## m-HfO2, nearest-neighbor Y_Hf–Si_Hf pair, charge 0, spin 1/2, about C1 symmetry, nucleus: O with 3 Hf at 2.05 to 2.13 Å, 2.72 Å from the atom with the most spin
PBEsol on HSE06 geometries results
remark: a lower, rearranged state exists
isotropic hyperfine interaction with the oxygen-17 nucleus: -2.68 MHz
¹⁷O dipolar hyperfine coupling T (A∥ = a_iso + 2T): -3.83 MHz
¹⁷O quadrupole coupling constant: -0.50 MHz
spin density integrated over the atom's Voronoi cell: 0.023 electrons

## sapphire (Al2O3), Ir_Al defect, charge -2, spin 1, about C3 symmetry, nucleus: O with 3 Al at 1.77 to 1.89 Å and 1 Ir at 2.13 Å, 2.13 Å from the atom with the most spin, mean of 3 alike
DD-PBE0 on HSE06 geometries results
remark: this charge is never the stable one
isotropic hyperfine interaction with the oxygen-17 nucleus: -23.7 MHz
¹⁷O dipolar hyperfine coupling T (A∥ = a_iso + 2T): -4.82 MHz
¹⁷O quadrupole coupling constant: 2.02 MHz
spin density integrated over the atom's Voronoi cell: 0.060 electrons

## monoclinic ZrO2 [P21/c], Pd_Zr defect, charge +2, spin 1, about C1 symmetry, nucleus: O with 3 Zr at 2.17 to 2.25 Å, 2.61 Å from the atom with the most spin
PBEsol on HSE06 geometries results
remark: a lower, rearranged state exists
isotropic hyperfine interaction with the oxygen-17 nucleus: -11.9 MHz
¹⁷O dipolar hyperfine coupling T (A∥ = a_iso + 2T): -43.3 MHz
¹⁷O quadrupole coupling constant: -8.36 MHz
spin density integrated over the atom's Voronoi cell: 0.573 electrons

## HfZrO4 [Pc], C on O's site next to Mg on Hf's site, polar orthorhombic phase, Hf and Zr in alternate (001) planes, charge +1, spin 1/2, on the O site with 2 Hf and 1 Zr at a mean 2.11 Å, about C1 symmetry, nucleus: O with 1 Mg at 2.03 Å, 2 Zr at 2.15 to 2.17 Å and 1 Hf at 2.22 Å, 3.22 Å from the atom with the most spin
r2SCAN on HSE06 geometries results
remark: this charge is never the stable one; in a test radical the isotropic part was over 25% off the all-electron value
isotropic hyperfine interaction with the oxygen-17 nucleus: -9.14 MHz
¹⁷O dipolar hyperfine coupling T (A∥ = a_iso + 2T): -2.33 MHz

## tetragonal SrTiO3 [I4/mcm], Zn_Ti defect, charge -1, spin 1/2, about C1 symmetry, nucleus: O with 1 Ti at 1.82 Å, 1 Zn at 2.05 Å and 4 Sr at 2.68 to 2.84 Å, 2.93 Å from the atom with the most spin, mean of 2 alike
HSE results
remark: this charge is never the stable one; some of the distortion may be the host's own
isotropic hyperfine interaction with the oxygen-17 nucleus: -2.83 MHz
¹⁷O dipolar hyperfine coupling T (A∥ = a_iso + 2T): -1.87 MHz
¹⁷O quadrupole coupling constant: -1.11 MHz
quadrupolar asymmetry parameter ηQ: 0.16
spin density integrated over the atom's Voronoi cell: 0.009 electrons
l = 1 component of the spin population in the atom's PAW sphere: 0.009 electrons

## beta-Ga2O3, nearest-neighbor Li_Ga–Fe_Ga pair, charge +1, spin 3, on the Ga site with 4 O at a mean 1.84 Å and the Ga site with 6 O at a mean 2.00 Å, about C1 symmetry, nucleus: O with 2 Ga at 1.89 to 2.01 Å and 1 Li at 1.92 Å, 3.54 Å from the atom with the most spin
r2SCAN on HSE06 geometries results
remark: in a test radical the isotropic part was over 25% off the all-electron value
isotropic hyperfine interaction with the oxygen-17 nucleus: -17.2 MHz
¹⁷O dipolar hyperfine coupling T (A∥ = a_iso + 2T): -19.1 MHz

## zircon-type HfSiO4, vanadium at the Hf position, charge -2, spin 3/2, about C2v symmetry, nucleus: O with 1 Si at 1.60 Å, 1 V at 2.12 Å and 1 Hf at 2.16 Å, 2.12 Å from the atom with the most spin, mean of 2 alike
PBEsol on HSE06 geometries results
isotropic hyperfine interaction with the oxygen-17 nucleus: 5.04 MHz
¹⁷O dipolar hyperfine coupling T (A∥ = a_iso + 2T): 0.08 MHz
spin density integrated over the atom's Voronoi cell: 0.034 electrons

## alpha-quartz SiO2, Cd_Si defect, charge +1, spin 3/2, about C1 symmetry, nucleus: O with 1 Si at 1.67 Å and 1 Cd at 2.36 Å, 2.78 Å from the atom with the most spin, mean of 2 alike
DD-PBE0 on HSE06 geometries results
remark: a lower, rearranged state exists
isotropic hyperfine interaction with the oxygen-17 nucleus: -20.2 MHz
¹⁷O dipolar hyperfine coupling T (A∥ = a_iso + 2T): -45.5 MHz
¹⁷O quadrupole coupling constant: -15.3 MHz
spin density integrated over the atom's Voronoi cell: 0.922 electrons

## MgO [Fm-3m], Cu on Mg's site, charge 0, spin 1/2, about D4h symmetry, nucleus: O with 5 Mg at 2.06 to 2.10 Å and 1 Cu at 2.16 Å, 2.16 Å from the atom with the most spin, mean of 4 alike
DD-PBE0 on HSE06 geometries results
isotropic hyperfine interaction with the oxygen-17 nucleus: -9.26 MHz
¹⁷O dipolar hyperfine coupling T (A∥ = a_iso + 2T): -4.09 MHz
¹⁷O quadrupole coupling constant: -0.95 MHz
spin density integrated over the atom's Voronoi cell: 0.016 electrons

## rutile GeO2, Mn_Ge defect, charge 0, spin 3/2, about D2h symmetry, nucleus: O with 3 Ge at 1.87 to 1.91 Å, 3.45 Å from the atom with the most spin, mean of 4 alike
r2SCAN on HSE06 geometries results
remark: in a test radical the isotropic part was over 25% off the all-electron value
isotropic hyperfine interaction with the oxygen-17 nucleus: -1.62 MHz
¹⁷O dipolar hyperfine coupling T (A∥ = a_iso + 2T): -0.36 MHz

## wurtzite AlN, nearest-neighbor Y_Al–O_N pair, charge 0, spin 1/2, about C1 symmetry, nucleus: O with 3 Al at 1.83 to 2.01 Å and 1 Y at 2.22 Å, part of the defect, 2.01 Å from the atom with the most spin
DD-PBE0 on HSE06 geometries results
remark: this charge is never the stable one
isotropic hyperfine interaction with the oxygen-17 nucleus: -91.0 MHz
¹⁷O dipolar hyperfine coupling T (A∥ = a_iso + 2T): -8.02 MHz
¹⁷O quadrupole coupling constant: 2.64 MHz
spin density integrated over the atom's Voronoi cell: 0.080 electrons